{"compound": "In4GaAs2Sb3", "space_group": "Cm", "system": "Pb substituting for In (site 3 of 4), 1 in 12", "method": "DFT (r2SCAN)", "remark": "doubtful", "substitution energy [eV]": 0.96}